Calculated properties

Ga7AlAs8 in F-43m, interstitial Pd, an ordered alloy / HSE (remark: this charge state isn't settled) / nearest-neighbour Pd–As distance, charge state +2: 2.46 angstrom / nearest-neighbour Pd–Ga distance, charge state 0: 2.44 angstrom